Compound; System; Theory; Remark; Result
a-GaZnO (Ga:Zn = 5:1); 60 Ga atoms, pristine, quenched model 2; HSE06 on r²SCAN geometries; "such values missed their lab check; a learned potential made the glass"; "mean absolute ⁷¹Ga quadrupolar coupling constant C_Q over all sites 17.4 MHz; ⁷¹Ga QCC C_Q (mean magnitude over the 39 atoms with oxygen coordination number 4) 18.3 MHz; ⁷¹Ga QCC C_Q (mean magnitude over the 21 atoms with oxygen coordination number 5) 15.8 MHz"
a-InGaO (In:Ga = 1:2); 48 Ga atoms, pristine, quenched model 2; r2SCAN; "such values missed their lab check; a learned potential made the glass"; "mean absolute ⁷¹Ga quadrupolar coupling constant C_Q over all sites 16.8 MHz; ⁷¹Ga QCC C_Q (mean magnitude over the 29 atoms with oxygen coordination number 4) 16.9 MHz; ⁷¹Ga QCC C_Q (mean magnitude over the 14 atoms with oxygen coordination number 5) 14.5 MHz; ⁷¹Ga QCC C_Q (mean magnitude over the 5 atoms with oxygen coordination number 6) 22.2 MHz"
amorphous InGaZnO4 of low density (4.75 g/cm³); 24 Ga atoms, defect-free, quenched sample 5; HSE06 on r²SCAN geometries; "such values missed their lab check; a learned potential made the glass"; "mean absolute ⁷¹Ga quadrupolar coupling constant C_Q over all sites 17.4 MHz; ⁷¹Ga QCC C_Q (mean magnitude over the 20 atoms with oxygen coordination number 4) 18.3 MHz; ⁷¹Ga QCC C_Q (mean magnitude over the 4 atoms with oxygen coordination number 5) 12.8 MHz"
In-Ga-Zn oxide (amorphous, 3:1:1 metal atomic ratio); 14 Ga atoms, pristine, quenched model 1; r²SCAN with semicore states; "such values missed their lab check; a learned potential made the glass"; "mean absolute ⁷¹Ga quadrupolar coupling constant C_Q over all sites 18.3 MHz; ⁷¹Ga QCC C_Q (mean magnitude over the 6 atoms with oxygen coordination number 4) 17.5 MHz; ⁷¹Ga QCC C_Q (mean magnitude over the 7 atoms with oxygen coordination number 5) 17.8 MHz"
In-Ga-Zn oxide (amorphous, 2:3:1 metal atomic ratio); 36 Ga atoms, pristine, quenched model 2; r²SCAN with semicore states; "such values missed their lab check; a learned potential made the glass"; "mean absolute ⁷¹Ga quadrupolar coupling constant C_Q over all sites 17.6 MHz; ⁷¹Ga QCC C_Q (mean magnitude over the 23 atoms with oxygen coordination number 4) 18.5 MHz; ⁷¹Ga QCC C_Q (mean magnitude over the 12 atoms with oxygen coordination number 5) 16.5 MHz"
amorphous Ga-Zn oxide (Ga:Zn = 1:1); 36 Ga atoms, defect-free, quenched sample 1; r²SCAN with semicore states; "such values missed their lab check; a learned potential made the glass"; "mean absolute ⁷¹Ga quadrupolar coupling constant C_Q over all sites 17.3 MHz; ⁷¹Ga QCC C_Q (mean magnitude over the 30 atoms with oxygen coordination number 4) 17.4 MHz; ⁷¹Ga QCC C_Q (mean magnitude over the 6 atoms with oxygen coordination number 5) 16.5 MHz"
In-Ga-Zn oxide (amorphous, 1:2:1 metal atomic ratio); 36 Ga atoms, pristine, quenched model 4; r²SCAN with semicore states; "such values missed their lab check; a learned potential made the glass"; "mean absolute ⁷¹Ga quadrupolar coupling constant C_Q over all sites 17.5 MHz; ⁷¹Ga QCC C_Q (mean magnitude over the 25 atoms with oxygen coordination number 4) 17.7 MHz; ⁷¹Ga QCC C_Q (mean magnitude over the 11 atoms with oxygen coordination number 5) 17.2 MHz"
amorphous In-Ga-Zn oxide (In:Ga:Zn = 2:1:1); 18 Ga atoms, defect-free, quenched sample 5; HSE06 on r²SCAN geometries; "such values missed their lab check; a learned potential made the glass"; "mean absolute ⁷¹Ga quadrupolar coupling constant C_Q over all sites 16.6 MHz; ⁷¹Ga QCC C_Q (mean magnitude over the 17 atoms with oxygen coordination number 4) 16.9 MHz"
a-InGaO (In:Ga = 1:1); 36 Ga atoms, pristine, quenched model 2; r2SCAN; "such values missed their lab check; a learned potential made the glass"; "mean absolute ⁷¹Ga quadrupolar coupling constant C_Q over all sites 17.5 MHz; ⁷¹Ga QCC C_Q (mean magnitude over the 16 atoms with oxygen coordination number 4) 17.1 MHz; ⁷¹Ga QCC C_Q (mean magnitude over the 19 atoms with oxygen coordination number 5) 18.3 MHz"
In-Ga-Zn oxide (amorphous, 2:2:1 metal atomic ratio); 28 Ga atoms, pristine, quenched model 6; r2SCAN; "such values missed their lab check; a learned potential made the glass"; "mean absolute ⁷¹Ga quadrupolar coupling constant C_Q over all sites 16.2 MHz; ⁷¹Ga QCC C_Q (mean magnitude over the 19 atoms with oxygen coordination number 4) 16.5 MHz; ⁷¹Ga QCC C_Q (mean magnitude over the 9 atoms with oxygen coordination number 5) 15.6 MHz"
a-InGaO (In:Ga = 3:1); 18 Ga atoms, pristine, quenched model 1; r2SCAN; "such values missed their lab check; a learned potential made the glass"; "mean absolute ⁷¹Ga quadrupolar coupling constant C_Q over all sites 17.5 MHz; ⁷¹Ga QCC C_Q (mean magnitude over the 8 atoms with oxygen coordination number 4) 20.5 MHz; ⁷¹Ga QCC C_Q (mean magnitude over the 10 atoms with oxygen coordination number 5) 15.1 MHz"
In-Ga-Zn oxide (amorphous, 10:1:1 metal atomic ratio); 6 Ga atoms, pristine, quenched model 1; r2SCAN; "such values missed their lab check; a learned potential made the glass"; "mean absolute ⁷¹Ga quadrupolar coupling constant C_Q over all sites 17.0 MHz; ⁷¹Ga QCC C_Q (mean magnitude over the 5 atoms with oxygen coordination number 4) 16.0 MHz"